{"compound": "2H-MoS2", "space_group": "P63/mmc", "system": "Se on S's site next to interstitial H, 2H polytype, at the measured lattice, charge -1, atom: Mo with 5 S at 2.40 Å and 1 Se at 2.53 Å, 2.5 Å from the defect", "method": "r²SCAN ΔSCF", "remark": "such values missed their lab check, which had only other elements", "Mo 3d core-electron binding energy shift (ΔCEBE) relative to the pristine lattice [eV]": -0.27, "Mo 3d initial-state CLS vs. defect-free bulk [eV]": -0.20, "ΔEB(Mo 3d) due to final-state effects (vs. the pristine host) [eV]": -0.07}